DFT results

| Formula | Symmetry | System | Method | Electron affinity (EA) [eV] |
|---|---|---|---|---|
| KLiO(001) surface | Cmce | d_slab = 12.8 Å | HSEsol | 1.74 |
| In2Ga2N3As | P3m1 | (11-20) surface, 3.5 Å film | r2SCAN meta-GGA | 3.60 |